crystal  space group  system  functional  result
cubic PtHg2 intermetallic  Fm-3m  -  PBE  elastic tensor component C44 12.45 GPa
monoclinic ReMo3S6Se2  Cm  ε_biax = -0.75% in the (100) plane  PBE+D3(BJ)  calculated electronic band gap 0.00 eV
tetragonal strontium niobium titanium oxide (Sr2NbTiO6)  P4/mmm  -  PBEsol  a-axis length 3.963 Å; c-axis length 7.916 Å; density 5.502 g/cm3; average distance from each atom to its closest neighbor 2.124 Å; smallest first-neighbour distance of oxygen 1.966 Å; distance from O to its farthest first-shell neighbor 1.992 Å
BaSrTi2O6  Fm-3m  -  MACE-MPA-0 (machine-learned potential)  B0 174 GPa
hexagonal yttrium niobium carbide (YNb3C3)  P-6m2  -  PBE  average DOS within approximately ±0.2 eV of the Fermi level 0.747 states/eV per atom
PbSi3C2Ge2  P3m1  -  r2SCAN  ΔEf 0.22 eV/atom
orthorhombic copper gallium disulfide (CuGaS2)  Pmn2_1  -  RPBE+D3  average DOS within approximately ±0.4 eV of the Fermi level 0.351 states/eV per atom
rhombohedral Na6CSe  R-3m  -  PET-OMat-S (machine-learned potential)  Voigt–Reuss–Hill shear modulus 4.46 GPa; isotropic Young's modulus in the Voigt–Reuss–Hill (VRH) scheme 11.61 GPa; elastic tensor component C11 30.56 GPa; elastic tensor component C12 10.22 GPa; elastic tensor component C13 5.30 GPa; elastic tensor component C33 7.38 GPa